Computed values

Task: estimate the HSE06 result for Gd on the Te site (Gd_Te) in paratellurite (tellurium dioxide).
Answer: Gd–O nearest-neighbour bond length for charge -1 2.24 angstrom and Gd dopant offset from the lattice site at q = -1 0.46 angstrom

Q: What does HSE06 give for Gd on the Ce site (Gd_Ce) in ceria (cerium(IV) oxide) (Fm-3m, no. 225)?
A: The Gd–O nearest-neighbour bond length for charge +3 is 2.22 angstrom, the Gd dopant offset from the lattice site at q = +3 is 0.41 angstrom, the Gd–O nearest-neighbour bond length for charge +2 is 2.23 angstrom, the Gd dopant offset from the lattice site at q = +2 is 0.37 angstrom, the Gd–O nearest-neighbour bond length for charge +1 is 2.27 angstrom and the Gd dopant offset from the lattice site at q = +1 is 0.28 angstrom.